Computed values

Within PBEsol, Hf3Nb3SnSb (R3) is found to have an average DOS within approximately ±0.2 eV of the Fermi level of 1.254 states/eV per atom. Within RPBE, CaF2-type NiSi₂ (at 6 GPa) is found to have an average DOS within approximately ±0.2 eV of the Fermi level of 0.284 states/eV per atom and an average Fermi velocity of 6.488 10⁵ m/s. trigonal MnFeNi (P3m1) (+3.6% shear strain between [0001] and [1-100]) was studied in WC, where its average DOS within approximately ±0.2 eV of the Fermi level equals 1.278 states/eV per atom and its average Fermi velocity equals 2.795 10⁵ m/s. Within WC, SmS (Fm-3m) is found to have an average DOS within approximately ±0.2 eV of the Fermi level of 3.884 states/eV per atom, an average Fermi velocity of 0.539 10⁵ m/s, a spin polarisation in the vicinity of the Fermi level of 95.57 % and a maximum local spin moment of 5.628 μB. Within PBEsol, monoclinic RuCo₃ (C2/m) is found to have an average DOS within approximately ±0.2 eV of the Fermi level of 1.592 states/eV per atom, an average Fermi velocity of 2.482 10⁵ m/s, a spin polarisation in the vicinity of the Fermi level of -22.87 % and a maximum local spin moment of 1.604 μB. Within RPBE, HfTa3C2N2 (P3m1) (-1.6% uniaxial strain along [0001]) is found to have an average DOS within approximately ±0.2 eV of the Fermi level of 0.389 states/eV per atom. rhombohedral Fe₄Mn (R-3m) (at 4.5 GPa) was studied in vdW-DF-cx, where its average DOS within approximately ±0.2 eV of the Fermi level equals 1.618 states/eV per atom, its spin polarisation in the vicinity of the Fermi level equals -2.12 % and its maximum local spin moment equals 0.784 μB. Within SCAN, NiAl (P213) (on the lattice of PtAl) is found to have an average DOS within approximately ±0.2 eV of the Fermi level of 0.350 states/eV per atom. orthorhombic ordered Zr₀.₅Ti₀.₅Si (Pmmn) (at 12 GPa) was studied in r2SCAN+rVV10, where its average DOS within approximately ±0.2 eV of the Fermi level equals 0.334 states/eV per atom. trigonal EuSnN₂ (P3m1) was studied in PBEsol (remark: doubtful: the average over energy may be far from the value at the Fermi level itself, and can even change the other way), where its average DOS within approximately ±0.2 eV of the Fermi level equals 1.048 states/eV per atom. ReNi2Si (Fm-3m) (on the lattice of MnNi2Si) was studied in optB86b-vdW, where its average DOS within approximately ±0.2 eV of the Fermi level equals 1.155 states/eV per atom and its average Fermi velocity equals 2.607 10⁵ m/s. rhombohedral ordered GaTe₀.₅S₀.₅ (R-3m) (+1% biaxial strain in the (10-10) plane, other dimensions held) was studied in r²SCAN, where its average DOS within approximately ±0.2 eV of the Fermi level equals 0.436 states/eV per atom, its average Fermi velocity equals 8.199 10⁵ m/s, its E_strain equals 1.868 meV atom⁻¹ and its ⟨σ∥⟩ (tension positive) equals 1.317 GPa. cubic BaGd (Pm-3m) (-2% biaxial strain in the (001) plane) was studied in r²SCAN (remark: doubtful), where its average DOS within approximately ±0.2 eV of the Fermi level equals 1.031 states/eV per atom and its spin polarisation in the vicinity of the Fermi level equals 2.38 %. Within PBEsol, tetragonal ordered Zr₀.₅Ti₀.₅S₂ (I-4m2) (remark: doubtful) is found to have an average DOS within approximately ±0.2 eV of the Fermi level of 0.101 states/eV per atom. Within r²SCAN, monoclinic SrZrNi₄P₄ (C2/m) (-1% biaxial strain in the (100) plane) is found to have an average DOS within approximately ±0.2 eV of the Fermi level of 0.301 states/eV per atom. Within PBE, monoclinic ordered TiSi₀.₇₅Ge₀.₂₅ (P2/m) is found to have an average DOS within approximately ±0.2 eV of the Fermi level of 0.534 states/eV per atom. hexagonal MoReS₂Se₂ (P-6m2) (+1% biaxial strain in the (0001) plane, other dimensions held) was studied in LDA, where its average DOS within approximately ±0.2 eV of the Fermi level equals 0.549 states/eV per atom. Within r2SCAN+rVV10, rhombohedral ZrTaCN (R3m) (+4.5% biaxial strain in the (0001) plane) is found to have an average DOS within approximately ±0.2 eV of the Fermi level of 0.322 states/eV per atom, an average Fermi velocity of 7.311 10⁵ m/s, an E_strain of 75.30 meV atom⁻¹ and a ⟨σ∥⟩ (tension positive) of 21.97 GPa. Within AM05, trigonal Na₂HgCl₃ (P-3m1) is found to have an average DOS within approximately ±0.2 eV of the Fermi level of 0.765 states/eV per atom. trigonal BaSrHgAs₂ (P3m1) was studied in r²SCAN (remark: doubtful), where its average DOS within approximately ±0.2 eV of the Fermi level equals 0.079 states/eV per atom. Within PBE+D3(BJ), orthorhombic CrSe₃ (Ama2) (remark: doubtful) is found to have an average DOS within approximately ±0.2 eV of the Fermi level of 0.428 states/eV per atom. A two-dimensional crystal of Nb₃Se₄S₂ was studied in PBEsol, where its average DOS within approximately ±0.2 eV of the Fermi level equals 0.604 states/eV per atom. Within PBEsol, IrCu (Cmmm) is found to have an average DOS within approximately ±0.2 eV of the Fermi level of 1.060 states/eV per atom and an average Fermi velocity of 3.852 10⁵ m/s. Within rev-vdW-DF2, hexagonal SbBN₂ (P-6m2) is found to have an average DOS within approximately ±0.2 eV of the Fermi level of 0.412 states/eV per atom and an average Fermi velocity of 3.535 10⁵ m/s.